First-principles data

1. Si(111), with one H on each top Si atom, etch step (*Si)3SiH + CF2(g) → (*Si)2SiH-CF2-*Si (CF2 inserting into the Si-Si back bond), 1.15 nm² cell: transition-state theory on ωB97M-V//r2SCAN+rVV10 with a CCSD(T) cluster correction (remark: r2SCAN+rVV10 missed its lab check on barriers) common logarithm of the reaction frequency per free site in s⁻¹ at 25 °C, gas supplied at 1 Torr -15.6, common logarithm of the reaction frequency per free site in s⁻¹ at 250 °C, gas supplied at 1 Torr -8.5, common logarithm of the reaction frequency per free site in s⁻¹ at 600 °C, gas supplied at 1 Torr -4.6, log10 of the unimolecular rate constant in s⁻¹ at 25 °C, adsorbed state to transition state -7.2